DFT results

* copper (Cu) (Fm-3m, cubic), Al-H pair (Al on Cu's site and interstitial H), 108-site supercell, pair separation 2.03 Å, 4 common host neighbors, H coordinated by 5 Cu: r²SCAN change in the relaxation volume on pairing 0.2 Å³, largest displacement of a host atom 0.09 Å, Bader charge of Al 1.78 e, shortest Al-Cu distance 2.50 Å, displacement of Al off the lattice site 0.09 Å, Bader charge of H -0.39 e